First-principles data

- C20H20I2N8 (P-1): r2SCAN+rVV10 24 component of the elastic stiffness tensor in Voigt notation -6.9 GPa, 25 component of the elastic stiffness tensor in Voigt notation 7.2 GPa, 26 component of the elastic stiffness tensor in Voigt notation -0.6 GPa, 34 component of the elastic stiffness tensor in Voigt notation -6.8 GPa, 35 component of the elastic stiffness tensor in Voigt notation 11.7 GPa, 36 component of the elastic stiffness tensor in Voigt notation -7.2 GPa
- Ta2Ni2Zn (P4/mbm): DFT (r2SCAN) 11 component of the elastic stiffness tensor in Voigt notation 293 GPa, 12 component of the elastic stiffness tensor in Voigt notation 138 GPa, 13 component of the elastic stiffness tensor in Voigt notation 187 GPa, 33 component of the elastic stiffness tensor in Voigt notation 276 GPa, 44 component of the elastic stiffness tensor in Voigt notation 105 GPa, 66 component of the elastic stiffness tensor in Voigt notation 112 GPa
- tetragonal Y₄CaSe₅ (I4/m): DFT (r2SCAN) 16 component of the elastic stiffness tensor in Voigt notation 28.2 GPa
- triclinic La₂Te₄SO₁₄ (P-1): DFT (r2SCAN) 11 component of the elastic stiffness tensor in Voigt notation 132 GPa, 12 component of the elastic stiffness tensor in Voigt notation 23.5 GPa, 13 component of the elastic stiffness tensor in Voigt notation 18.1 GPa, 22 component of the elastic stiffness tensor in Voigt notation 57.1 GPa, 23 component of the elastic stiffness tensor in Voigt notation 35.9 GPa, 33 component of the elastic stiffness tensor in Voigt notation 60.7 GPa